Calculated properties

Task: estimate the r²SCAN result for the HfV$_2$Ga$_4$(1 0 1) surface [I4/mmm, tetragonal] (12.0 Å thick).
Answer: work function 4.68 eV